{"compound": "Ta4Mo3Os", "space_group": "Pmmm, no. 47", "method": "r2SCAN meta-GGA", "density [g/cm3]": 15.16, "formation energy ΔE_cp relative to the most competing phases [meV/atom]": 13, "atomisation energy per atom [eV atom⁻¹]": 7.43, "density of states at the Fermi energy [per eV per atom]": 0.45}
{"compound": "K3NbTeS3", "space_group": "Pnma", "method": "r²SCAN+rVV10", "density [g/cm3]": 2.87, "formation energy ΔE_cp relative to the most competing phases [meV/atom]": 15, "atomisation energy per atom [eV atom⁻¹]": 3.99}
{"compound": "Th2TiN3", "space_group": "Immm, no. 71", "method": "r2SCAN meta-GGA", "density [g/cm3]": 10.14, "formation energy ΔE_cp relative to the most competing phases [meV/atom]": 39, "atomisation energy per atom [eV atom⁻¹]": 6.92, "density of states at the Fermi energy [per eV per atom]": 0.36}
{"compound": "HfZr2WC4", "space_group": "P63/mmc, no. 194", "method": "r2SCAN meta-GGA", "density [g/cm3]": 10.20, "atomisation energy per atom [eV atom⁻¹]": 7.82, "density of states at the Fermi energy [per eV per atom]": 0.058}